compound  symmetry  case  functional  remark  formation enthalpy [eV]
ordered Sn0.25Si0.25Ge0.5  P1  neutral Si vacancy (VSi) (site 2 of 3), 24-atom cell, chemical potentials of the pure elements  WC  doubtful: it includes the strain energy of another functional's geometry  1.00
ordered In0.4Ga0.2Al0.4P  Cm  neutral Al interstitial (Al_i), 30-atom cell, chemical potentials of the pure elements  PBEsol  doubtful  3.13
ordered Mg0.5Zn0.5O  P3m1  neutral O vacancy (VO) (next to 1 Mg and 3 Zn), 36-atom cell, chemical potentials of the pure elements  r2SCAN+D3(BJ)  -  4.71
Cu3In2AlO6  C2/m  neutral In vacancy, 36-atom cell, from the pure elements  PBE  doubtful: it includes the strain energy of another functional's geometry  4.54